| Compound | Space group | Case | Theory | Remark | Result |
|---|---|---|---|---|---|
| TiMoN2 | R-3m | - | SevenNet-0 (machine-learned potential) | without LO-TO splitting | highest phonon wavenumber at q = 0 (without LO–TO splitting) 590 1/cm |
| Ge4SSe3 | Pm | ε_biax = +2% in the (001) plane | rev-vdW-DF2 | - | longest S bond length in the first coordination shell 2.525 Å; strain along the (001) plane normal -0.841 % |
| InGa2N3 | P3m1 | - | GFN1-xTB (tight binding) | - | V/N 14 Å3/atom |
| Al2PAs | R3m | under uniaxial strain of +0.75% in the [11-20] direction | GFN1-xTB (tight binding) | - | lowest zone-center optical phonon frequency (negative if imaginary) 66.17 1/cm |